DFT results

amorphous HfO2 surface with OH at an areal density of 6.7 nm⁻², surface O atom (bonded to 3 Hf, and to Al of the adsorbate; 2.5 Å below the adsorbate-free surface's top heavy atom) beside intact adsorbed AlHMe2, areal coverage of 0.84 per square nanometer
functional: r2SCAN ΔSCF on r2SCAN+rVV10 geometries
remark: its lab check passed, but had no case like this; one small patch, and a learned potential made the glass
O 1s binding energy (referenced to the vacuum level of the adsorbate-free surface, calibrated to one measured line): 535.11 eV
O 1s binding energy shift relative to the substrate peak: 0.76 eV
O 1s XPS shift due to initial-state effects, measured from the substrate's own peak: 0.58 eV
final-state term of ΔE_B(O 1s) relative to the substrate peak: 0.18 eV

(101) face of alpha-cristobalite SiO2 carrying 4.9 hydroxyls per square nanometre as single silanols, O atom (in Cl3HMoO2; bonded to O and Mo) of the adsorbed product of the step O-MoCl4* + H2O2 → O-MoCl3(OOH)* + HCl (earlier: MoCl5 binds at O-H and loses Cl as HCl), areal coverage of 0.61 per square nanometer
functional: HSE06 ΔSCF on r2SCAN+rVV10 geometries
remark: its lab check passed, but had no case like this; the product may have lower forms; less sure, as electrons probably drifted into a level that the hole pulls down
O 1s binding energy (referenced to the vacuum level of the adsorbate-free surface, calibrated to one measured line): 539.32 eV
O 1s binding energy shift relative to the substrate peak: 1.37 eV

hydroxylated wurtzite-phase ZnO(10-10) carrying 3.0 terminal and 3.0 bridging OH with 3.0 co-adsorbed H2O per nm², surface O atom (bonded to H and Zn, and to Mg of the adsorbate; 0.1 Å above the adsorbate-free surface's top heavy atom) beside the adsorbed product of the step O-H* + MgCp2 → O-Mg(C5H5)* + CpH, areal coverage of 0.75 per square nanometer
functional: PBEsol ΔSCF on r2SCAN+rVV10 geometries
remark: its lab check passed, but had no case like this; the product may have lower forms
O 1s binding energy (referenced to the vacuum level of the adsorbate-free surface, calibrated to one measured line): 536.00 eV
O 1s binding energy shift relative to the substrate peak: 0.95 eV

hydroxylated α-Al2O3(0001) (15.3 bridging OH/nm²), surface O atom (bonded to 2 Al, and to Al of the adsorbate; 0.1 Å below the adsorbate-free surface's top heavy atom; one of 2 alike) beside the adsorbed product of the step O-H* + O-AlMe2* → (O)2AlMe* + CH4 (earlier: AlMe3 monomer binds at O-H and loses Me as CH4), areal coverage of 0.73 per square nanometer
functional: PBEsol ΔSCF on r2SCAN+rVV10 geometries
remark: its lab check passed, but had no case like this; the product may have lower forms
O 1s binding energy (referenced to the vacuum level of the adsorbate-free surface, calibrated to one measured line): 534.17 eV
O 1s binding energy shift relative to the substrate peak: -0.17 eV